3C-silicon carbide in F-43m, no. 216, Sr replacing Si (Sr<sub>Si</sub>), charge +2, 2 unpaired electrons, no free-carrier scattering by HSE06 (partly with r²SCAN force constants) + T-matrix and Boltzmann transport (remark: the same calculation in r2SCAN missed its lab check on dopants that give free carriers; the defect's scattering is probably a little low; leaves out scattering by the defect's spin or reorientation; may not be converged in the phonon mesh; rough, as it's largely extrapolated to long waves; from a small supercell, whose images affect the defect strongly) => lattice thermal conductivity at 300 K (1e21 defects/cm³) 50.1 W/(m K)